## indium gallium aluminum arsenide (InGa2AlAs4) [Pmm2, No. 25], +2.4% biaxial strain parallel to (100)
vdW-DF3-opt1 results
calculated energy band gap: 0.00 eV

## Hf-Cu-Al compound HfCu2Al [P63/mmc, No. 194], at the lattice parameters of TiCu2Al
HISS results
calculated energy band gap: 0.00 eV

## Ta2AgAl [I4/mmm]
HSE06 hybrid DFT results
calculated energy band gap: 0.00 eV

## Pt2Se4Te2Ti [P-3m1, No. 164], +2% strain along the [11-20] axis, no transverse cell relaxation
rVV10 results
calculated energy band gap: 0.00 eV